| Compound | Symmetry | Theory | Poisson's ratio (Voigt–Reuss–Hill average) | Speed of sound (longitudinal, polycrystalline) [km/s] | Aggregate shear-wave velocity VS [km/s] | θD^el [K] |
|---|---|---|---|---|---|---|
| Gd3Rb2TlS6 | C2/m, No. 12 | DFT-PBEsol | 0.251 | 3.906 | 2.251 | 249.6 |